First-principles data

orthorhombic AlYO<sub>3</sub>, uniaxially strained by +2% along [001]
functional: DFT (PBEsol)
hole effective mass m<sub>h</sub>* harmonically averaged over directions: 0.977 m_0
energy relative to the unstrained structure: 3.500 meV/atom
uniaxial tensile stress (negative in compression): 5.784 GPa

scandium indium nitride Sc<sub>4</sub>In<sub>3</sub>N<sub>7</sub> (Cm)
functional: DFT (PBEsol)
hole effective mass m<sub>h</sub>* harmonically averaged over directions: 0.477 m_0

SiO<sub>2</sub> (Fddd), uniaxially strained by +2.4% along [001]
functional: DFT (PBEsol)
hole effective mass m<sub>h</sub>* harmonically averaged over directions: 1.984 m_0
energy relative to the unstrained structure: 2.228 meV/atom
uniaxial tensile stress (negative in compression): 2.308 GPa

scandium indium aluminum oxide ScIn<sub>2</sub>AlO<sub>6</sub> (R3)
functional: DFT (PBEsol)
remark: doubtful
hole effective mass m<sub>h</sub>* harmonically averaged over directions: 2.268 m_0

Ga<sub>2</sub>In<sub>2</sub>SSe<sub>3</sub> (P3m1), (0001) biaxial strain, ε = -2%
functional: PBE+D3(BJ)
hole effective mass m<sub>h</sub>* harmonically averaged over directions: 0.366 m_0
energy relative to the unstrained structure: 6.528 meV/atom
mean in-plane stress (negative in compression): -1.995 GPa

MgSiAs<sub>2</sub>O<sub>8</sub> (Amm2)
functional: DFT (PBEsol)
remark: doubtful
hole effective mass m<sub>h</sub>* harmonically averaged over directions: 2.899 m_0

sodium manganese indium sulfide NaMn<sub>2</sub>InS<sub>4</sub> (I-42m)
functional: DFT (PBE)
hole effective mass m<sub>h</sub>* harmonically averaged over directions: 1.764 m_0
maximum local spin moment: 4.003 Bohr magnetons

MoW<sub>3</sub>S<sub>4</sub>Se<sub>4</sub> (Pm), uniaxially strained by -1.5% along [010]
functional: DFT (PBE)
hole effective mass m<sub>h</sub>* harmonically averaged over directions: 0.811 m_0

MnBr2 (C2/m), +1.6% biaxial strain in the (001) plane
functional: MS2
remark: doubtful
hole effective mass m<sub>h</sub>* harmonically averaged over directions: 1.461 m_0

ZrSi<sub>5</sub>N<sub>8</sub> (I-4)
functional: GLLB-SC
remark: doubtful
hole effective mass m<sub>h</sub>* harmonically averaged over directions: 2.429 m_0

FeAsS (P21/c), -4.5% biaxial strain in the (100) plane
functional: r2SCAN meta-GGA
remark: doubtful
hole effective mass m<sub>h</sub>* harmonically averaged over directions: 1.637 m_0

P2Se5 (Fdd2), +2.4% biaxial strain in the (100) plane
functional: optB88-vdW
remark: doubtful: the gap is so narrow that the bands may be inverted
hole effective mass m<sub>h</sub>* harmonically averaged over directions: 0.930 m_0